{"formula": "Al2AsIn2Sb3", "sg": "P3m1, #156", "xc": "r2SCAN", "remark": "without LO-TO splitting", "highest zone-center phonon [cm⁻¹]": 347}